DFT results

compound	space group	system	method	remark	result
Ge9Si	I-4	-	r²SCAN	-	lattice constant a 8.930 Å; lattice constant c 5.647 Å
orthorhombic Co2Pt (1 0 0) surface	Pnma	7.7 Å film	HSE03	doubtful: the cells may be in different spin or electronic states, so their differences needn't come from the stated change	density of states within about 0.2 eV of the Fermi level 0.376 states/eV per atom; spin polarisation near the Fermi level -32.40 %; largest spin moment on one atom 2.316 μB
rhombohedral CaIrGaAl (11-20) surface	R3m	8.5 Å film	GGA-PBEsol	-	work function 4.09 eV
tetragonal Fe3Co5	P4mm	Ru incorporated on the Co sublattice (site 1 of 5), 1 in 20	r²SCAN	-	density of states within about 0.4 eV of the Fermi level 0.656 states/eV per atom; spin polarisation near the Fermi level -57.74 %; net spin moment of the cell 71.06 μB; largest spin moment on one atom 3.032 μB
tetragonal ordered Mg0.2Zn0.8Pt	P4/mmm	-	GGA-PBEsol	-	elastic constant C33 224.0 GPa; elastic constant C44 88.63 GPa; Poisson's ratio (Hill average) 0.331; longitudinal speed of sound in a polycrystal 4.381 km/s; transverse speed of sound in a polycrystal 2.200 km/s; elastic Debye temperature 303.2 K
cubic Ti3In	Pm-3m	Ge incorporated on the In sublattice, 1 in 8	GGA-PBEsol	-	substitution energy -1.04 eV
rhombohedral Ca3Lu4O9	R3	neutral Lu monovacancy (site 4 of 4), 32-atom cell, from the pure elements	GGA-PBEsol	-	formation energy 12.50 eV
monoclinic CsPd2F5	C2/m	neutral interstitial F, 32-atom cell, from the pure elements	WC	doubtful: it includes the strain energy of another functional's geometry	formation energy -1.35 eV